Simulation summary

transition-state theory on HSE06-D3(BJ)//r2SCAN+rVV10 gives the reaction O-H* + Hf(OiPr)4 → O-Hf(OiPr)3* + iPrOH (Hf(OiPr)4 = tetraisopropoxohafnium) at a full inhibitor layer of (dimethylamino)trimethylsilane (bound by SiMe3(NMe2) + H* → SiC3H9* + C2H7N; 2.5 per nm²) on OH-terminated amorphous HfO₂ (6.7 OH nm⁻²) (supercell area 1.19 nm², p_gas = 10 Pa) (remark: not checked against measurements; a surface atom is drawn up, over an unknown barrier; crowded by its periodic images; from a constrained structure, not a true saddle; one patch of a glass that a learned potential made; the top may be a constrained point on the way into the layer; with estimated vibrations) a log10 of the net rate per site in s⁻¹ at 150 °C, for this reaction in the absence of competing ones of -6.7, a log10 of the net rate per site in s⁻¹ at 250 °C, for this reaction in the absence of competing ones of -6.3 and a log10 of the net rate per site in s⁻¹ at 350 °C, for this reaction in the absence of competing ones of -6.0.
rev-vdW-DF2//r2SCAN+rVV10 predicts that HfCl4 adsorbed on a full inhibitor layer of phenol (bound by phenol → C6H5O* + ½ H2; 2.7 per nm²) on bare tungsten(110) (surface cell area 1.48 nm²) (remark: not checked against measurements) has a non-dissociative adsorption energy (negative if bound) of -0.65 eV.
r2SCAN+rVV10 predicts that the reaction HfCp(NMe2)3 → Hf(C5H5)(NMe2)2* + NMe2* (opening one of the surface's Si-O bonds; HfCp(NMe2)3 = (cyclopentadienyl)tris(dimethylamido)hafnium) on α-cristobalite SiO₂(101) (Si-H coverage 4.9 nm⁻²) (surface cell area 1.63 nm²) (remark: not checked against measurements) has a reaction energy from the separated reactants to the adsorbed products of 0.00 eV.
transition-state theory on optB88-vdW//r2SCAN+rVV10 predicts that the reaction [C4H9S]* + Ru(EtCp)(NC4H4) → EtCp* + [C4H9S]Ru(NC4H4) (Ru(EtCp)(NC4H4) = (ethylcyclopentadienyl)(pyrrolyl)ruthenium) at a full inhibitor layer of butanethiol (bound by BuSH → C4H9S* + ½ H2; 5.6 per nm²) on bare TiN(100) (1.78 nm² cell, gas at 10 Pa) (remark: not checked against measurements; from a constrained structure, not a true saddle; its electronic state is in doubt; the reference layer relaxed to a lower form; with estimated vibrations) has a log k (base 10, k in s⁻¹) for the surface reaction from the adsorbed state at 250 °C of -69.2.
transition-state theory on r2SCAN+rVV10 gives the reaction HfCl4 → HfCl3* + Cl* at a full inhibitor layer of benzenethiol (bound by PhSH → C6H5S* + ½ H2; 1.9 per nm²), less one molecule per cell, on bare ruthenium(0001) (supercell area 1.57 nm², p_gas = 10 Pa) (remark: not checked against measurements; the product can fall back, so it assumes a further step that takes 1 s; with estimated vibrations) a log10 of the net rate per site in s⁻¹ at 150 °C, for this reaction in the absence of competing ones of -1.2, a log10 of the net rate per site in s⁻¹ at 250 °C, for this reaction in the absence of competing ones of -0.9 and a log10 of the net rate per site in s⁻¹ at 350 °C, for this reaction in the absence of competing ones of -0.6.